At the r2SCAN meta-GGA level, InAlP2 (P-4m2) with Ge on 3.12% of the In sites (3.4×10²⁰ cm⁻³) (ordered alloy, periodic array of neutral dopants, at the undoped r2SCAN lattice, no spin-orbit coupling) (remark: not checked against measurements; one dopant per cell can't show mixed charge states) shows a free-carrier-to-dopant ratio n_free/N_dop (carriers in host bands) of 0.00.